{"compound": "In₃AlGaP₅ (indium aluminum gallium phosphide)", "space_group": "Pm", "method": "SOGGA", "E_mix (ref. In₃Al₂P₅ and In₃Ga₂P₅, both R3m) [meV/atom]": 0.671}
{"compound": "In₆Al₃GaP₁₀ (indium aluminum gallium phosphide)", "space_group": "Pm", "method": "SevenNet-l3i5 (machine-learned potential)", "E_mix (ref. In₃Al₂P₅ and In₃Ga₂P₅, both R3m) [meV/atom]": -0.683}